DFT results

Task: estimate the optB88-vdW//r2SCAN+rVV10 result for the reaction O-[C5H13O2Si]* + Hf(OtBu)4 → O-Hf(OtBu)3* + [C5H13O2Si]OtBu (Hf(OtBu)4 = tetrakis(tert-butoxo)hafnium) at a full inhibitor layer of trimethoxy(propyl)silane (bound by Si(nPr)(OMe)3 + H* → SiC5H13O2* + CH4O; 2.8 per nm²) on amorphous SiO2 with 4.1 OH per nm² (1.45 nm² cell) (remark: not checked against measurements; from a constrained structure, not a true saddle; one patch of a glass that a learned potential made; the slab has a lower form).
Answer: saddle-point energy relative to the isolated reactants 4.11 eV and E_a from the adsorbed state 5.37 eV